DFT results

NaSrAs (P-62m) was studied in r2SCAN+rVV10, where its mean on site force constant (Na) equals 44 N/m, its mean on site force constant (Sr) equals 62 N/m and its mean on site force constant (As) equals 71 N/m. Within PBEsol+U, Ir₃O₈Sr₂ (C2/m) is found to have a highest polar longitudinal frequency of 615 cm-1. As₂O₉Zr₂ (C2/m) was studied in DFT (r2SCAN), where its energy of formation equals -2.46 eV per atom. Within DFT (r2SCAN), As₄CsF₁₃ (I4̄) is found to have an electron Frohlich coupling of 15.4, a hole Frohlich coupling of 22.6 and a mean longitudinal polar phonon of 25 meV.